* monoclinic FeAgCsCl6 (C2, no. 5): r²SCAN+U+rVV10 shifted to the HSE06 gap index of refraction at 589 nm along a principal axis tilted 37° from a 1.66, RI at 589 nm (41° from the c axis) 2.07, index of refraction at 589 nm along a principal axis tilted 9° from b 2.31
* rhombohedral U3NaRb3Te8 (R-3m, no. 166): r²SCAN+rVV10 magnetic moment 0.00 Bohr magnetons per atom
* monoclinic AlZn7Ag4 (Cm, no. 8): r²SCAN (remark: metallic, and in good metals electrons carry most of the heat) bulk-to-shear modulus ratio 3.18, speed of longitudinal sound waves 4.09 km/s, v_t 1.93 km/s, average sound speed v_avg 2.17 km/s, θ_D 258 K, minimum lattice thermal conductivity 0.71 W/(m·K)
* rhombohedral Al4PtNi3 (R3, no. 146): r²SCAN ε″ (interband, 0.5 eV) 17, ε″ (interband, 0.75 eV) 50, ε″ (interband, 1 eV) 41, ε″ (interband, 1.25 eV) 33, ε″ (interband, 1.5 eV) 27, ε″ (interband, 2 eV) 15
* cubic Cr4MgSe8 (F-43m, no. 216): r²SCAN (remark: metallic, and in good metals electrons carry most of the heat) bulk-to-shear modulus ratio 2.60, speed of longitudinal sound waves 3.93 km/s, v_t 1.98 km/s, average sound speed v_avg 2.22 km/s, θ_D 236 K, minimum lattice thermal conductivity 0.56 W/(m·K)
* tetragonal Au2BaSb2 (P4/nmm, no. 129): r²SCAN+rVV10 unscreened Drude plasma energy 4.37 eV, unscreened plasma energy (minimum over polarisation directions) 2.71 eV, lowest-energy plasmon 11.34 eV, fraction of incident sunlight absorbed by an opaque specimen 46 %, visible transmittance T_vis at a film thickness of 10 nm 29 %, width of the hyperbolic region 0.00 eV
* Ca2Au17 (R-3m): r²SCAN unscreened Drude plasma energy 4.70 eV, unscreened plasma energy (minimum over polarisation directions) 3.82 eV, plasmonic FOM (−Re ε/Im ε) at 633 nm 1.4, fraction of incident sunlight absorbed by an opaque specimen 30 %, visible transmittance T_vis at a film thickness of 10 nm 43 %, width of the hyperbolic region 0.00 eV
* ScRuSbO6 (P42nm): r²SCAN Sc 3d orbital occupancy per atom 1.1, scandium 3d band centre (filled states only, valence band top at zero) -4.07 eV, Ru 4d orbital occupancy per atom 5.8, ruthenium 4d band centre (filled states only, valence band top at zero) -3.26 eV, Sb 5s orbital occupancy per atom 0.7, antimony 5s band centre (filled states only, valence band top at zero) -9.01 eV
* tetragonal PtRuTi2 (P4/mmm, no. 123): r²SCAN ε″ (interband, 3 eV) 24, ε″ (interband, 5 eV) 14
* trigonal Pu2CrBa3O9 (P3m1, no. 156): r²SCAN+U minimum chromium–oxygen bond distance d_min 1.99 Å, minimum plutonium–oxygen bond distance d_min 2.13 Å, minimum barium–oxygen bond distance d_min 2.93 Å
* Y3HfSb5 (P63/mcm): r²SCAN+rVV10 ε″ (interband, 3 eV) 17, ε″ (interband, 5 eV) 9.5
* monoclinic Zn2Co2La (C2/m, no. 12): r²SCAN EFG V_zz (La) -8.54 ×10²¹ V/m², asymmetry parameter of the electric field gradient at La 0.90, magnitude of C_Q(La) 42.6 MHz, La NQR frequency ν_NQR (highest line) 8.33 MHz, EFG V_zz (Co) -4.94 ×10²¹ V/m², asymmetry parameter of the electric field gradient at Co 0.36
* hexagonal Zn3Ag2Eu (P6/mmm, no. 191): r²SCAN plasma energy ħω_p 5.71 eV, r.m.s. Fermi speed 6.67 ×10⁵ m/s, electrical resistivity times electron MFP 11.4 ×10⁻¹⁶ Ω m², min. plasma freq. 5.41 eV, largest principal plasma frequency 6.27 eV, resistivity × MFP along the best axis 9.88 ×10⁻¹⁶ Ω m²
* trigonal ordered Ta0.75Nb0.25Mn2 (P3m1, no. 156): r²SCAN (remark: metallic, and in good metals electrons carry most of the heat) bulk-to-shear modulus ratio 1.06, speed of longitudinal sound waves 5.08 km/s, v_t 3.29 km/s, average sound speed v_avg 3.61 km/s, θ_D 442 K, minimum lattice thermal conductivity 1.1 W/(m·K)
* orthorhombic CdTl2Cl4 (Pbam, no. 55): r²SCAN+rVV10 DOS effective mass m_d* of the conduction band 1.0 m0, N_c at 300 K 2.5e+19 cm⁻³, spacing of the two lowest CBs 0.06 eV, hole effective mass m_h* 1.5 m0, DOS effective mass m*_DOS (holes) 3.2 m0, effective valence band density of states (300 K) 1.4e+20 cm⁻³
* trigonal Ti3CoS6 (P-31c, no. 163): r²SCAN elastic stiffness constant C11 168 GPa, elastic stiffness constant C12 32.5 GPa, elastic stiffness constant C13 31.5 GPa, elastic stiffness constant C33 118 GPa, elastic stiffness constant C44 46.3 GPa, elastic stiffness constant C15 8.0 GPa
* monoclinic iron(II,III) oxide (P2/m, no. 10): r²SCAN+U calculated band gap 0.48 eV
* monoclinic BeNa4Cl6 (Cc, no. 9): r²SCAN+rVV10 shifted to the HSE06 gap threshold energy for direct absorption of 1 per micrometer 6.60 eV, calculated blueshift of the absorption onset from the bandgap 0.07 eV, threshold energy for direct absorption of 10 per micrometer 7.39 eV, direct absorption coefficient at 589 nm 0.00 per μm, theoretical maximum power conversion efficiency of a 0.5 μm thick solar cell from direct absorption 0.0 %
* YPd5Sn (P4/mmm): r²SCAN Y 4d orbital occupancy per atom 2.0, Y 4d-band center vs. E_F (occupied states) -2.81 eV, Pd 4d orbital occupancy per atom 9.4, Pd 4d-band center vs. E_F (occupied states) -2.85 eV, Sn 5s orbital occupancy per atom 1.3, Sn 5s-band center vs. E_F (occupied states) -8.05 eV
* trigonal WTiNiO6 (P-31c, no. 163): r²SCAN+U EFG V_zz (Ni) -0.188 ×10²¹ V/m², asymmetry parameter of the electric field gradient at Ni 0.00, magnitude of C_Q(Ni) 0.738 MHz, Ni NQR frequency ν_NQR (highest line) 0.369 MHz, EFG V_zz (Ti) 1.44 ×10²¹ V/m², asymmetry parameter of the electric field gradient at Ti 0.00
* MgPd4Zn (C2/m): r²SCAN minimum palladium–zinc bond distance d_min 2.59 Å, minimum magnesium–palladium bond distance d_min 2.64 Å
* orthorhombic Sn2AlCaBa2 (Ibam, no. 72): r²SCAN resistivity × MFP, worst axis 102 ×10⁻¹⁶ Ω m²
* monoclinic ZrAlBr7 (Pc, no. 7): HSE06 calculated min. direct gap 4.22 eV, calculated energy gap including spin-orbit interaction 4.13 eV
* C11H9N3O4 (P21/m): r²SCAN+rVV10 mean atomic volume 9.3 Å^3/atom